First-principles data

Calculations on Lu3InS2O4 [P1] with PBEsol yield an atomic volume of 16.7 Å³ per atom.